{"formula": "GeSc2SeTe3", "case": "neutral Ge vacancy in a sheet, 28-atom cell", "xc": "DFT (LDA)", "calculated gap between filled and empty levels [eV]": 0.000}